α-cristobalite SiO$_{2}$(101) with a surface NH$_{2}$ density of 4.9 nm⁻², Si atom (in C3H9Si; bonded to 3 C, and to N of the surface) of the adsorbed product of the step N-H* + SiMe3(NMe2) → N-SiMe3* + HNMe2, areal coverage of 0.61 per square nanometer | r2SCAN ΔSCF on r2SCAN+rVV10 geometries (remark: not checked against measurements; one of several forms of this termination; the surface is metastable, as it has a lower form; the product may have lower forms) | Si 2p3/2 core-level shift (CLS) referenced to Si with one N and 3 C neighbors in the free SiMe3(NMe2) molecule -0.88 eV | initial-state part of the Si 2p3/2 shift (relative to Si bonded to N and 3 C in gaseous SiMe3(NMe2)) -0.28 eV | final-state (screening) part of the Si 2p3/2 shift (relative to Si bonded to N and 3 C in gaseous SiMe3(NMe2)) -0.60 eV
bare Ir(111), Si atom (in Cl2Si; bonded to 2 Cl, and to 3 Ir of the surface) of reacted SiHCl3 (split into Cl2Si (on Ir), H (on Ir) and Cl (on Ir)), coverage 0.98 per nm² | r2SCAN ΔSCF on r2SCAN+rVV10 geometries (remark: not checked against measurements; other products may be lower) | Si 2p3/2 CLS after adding the surface's pre-adsorption work function (ref. Si bonded to H and 3 Cl in SiHCl$_{3}$ gas) -3.20 eV | initial-state part of the Si 2p3/2 shift (relative to Si bonded to H and 3 Cl in gaseous SiHCl3, after adding the adsorbate-free surface's work function) -0.02 eV | final-state (screening) part of the Si 2p3/2 shift (relative to Si bonded to H and 3 Cl in gaseous SiHCl3, after adding the adsorbate-free surface's work function) -3.18 eV